Simulation summary

compound & space group & theory & atomic volume [A^3/atom] \\
\hline
Fe3Al2Ge & P63/mmc & GGA-PBEsol & 12.5 \\